Calculated properties

HSE06 hybrid DFT predicts that tetragonal ordered InAs0.875Sb0.125 [P-4m2] (+2.4% biaxial strain parallel to (001)) has a computed band gap of 0.00 eV.